Calculations on trigonal SnTe$_{2}$ (space group P$\bar{3}$m1, trigonal) with PBEsol yield a density of states within about 0.2 eV of the Fermi level of 0.538 states/eV per atom and a mean Fermi velocity of 9.369 10⁵ m/s.